Computed values

| Crystal | Space group | System | Functional | Remark | Result |
|---|---|---|---|---|---|
| amorphous SiO2 with a surface Si-CH3 density of 4.1 nm⁻² | - | surface Si atom (bonded to 2 O and C, and to O of the adsorbate; 1.8 Å below the adsorbate-free surface's top heavy atom) beside reacted atomic O (turned into CH3O (with CH3 from the slab, on Si)), surface coverage 0.69 nm⁻² | r²SCAN on r²SCAN+rVV10 geometries | one small patch, and a learned potential made the glass; other products may be lower | net Bader charge of the silicon atom in the ground state 3.12 e; final-state Bader charge of Si, including the core-hole charge 3.01 e |
| beta-Si3N4 | P63/m | B on Si's site next to interstitial O, charge -1 | r2SCAN | - | Bader effective charge of an individual Si atom at a distance of 3.8 Å from the defect center 3.08 e; Bader effective charge of an individual N atom at a distance of 3.9 Å from the defect center -2.30 e |
| bare Si(100), with buckled dimers (p(2×2)) | - | Si atom (bonded to 3 H and N) of intact adsorbed SiH3(NiPr2), coverage 0.85 per nm² | r²SCAN on r²SCAN+rVV10 geometries | at best metastable, as a reacted form is lower | net Bader charge of the silicon atom in the ground state 2.70 e; final-state Bader charge of Si, including the core-hole charge 1.90 e; core-hole-induced increase in the adsorbate's Bader electron count (overestimates CT) 0.31 |
| 4H-silicon carbide | #186 | pair made of a missing C atom and F on the C site, polytype 4H, defect charge +3, on two C sites with C–Si distances of 1.89 Å (×4) and 1.88–1.90 Å (×4), respectively | r2SCAN | the vacancy's electrons may be shared out unevenly | Bader effective charge of an individual Si atom at a distance of 1.5 Å from the defect center 1.09 e; Bader effective charge of an individual Si atom at a distance of 2.1 Å from the defect center 2.81 e; Si Bader charge averaged over 2 atoms located 2.4 Å from the center of the defect 2.24 e; C Bader charge averaged over 2 atoms located 2.6 Å from the center of the defect -2.73 e; Bader effective charge of an individual C atom at a distance of 2.7 Å from the defect center -2.63 e; Bader effective charge of an individual C atom at a distance of 2.8 Å from the defect center -2.63 e |